DFT results

Calculations on Zr$_6$RhBi$_2$ in P-62m with HSE06 yield a N(E) within ~0.4 eV of E$_F$ of 0.560 states/eV per atom. With PBEsol, we obtain for Zr substituting for Ta in AgTaF6 in P42/mcm (1 in 4) (remark: doubtful) a net spin magnetization integrated over the cell of 0.116 μB and a highest spin moment of any atom of 0.193 μB.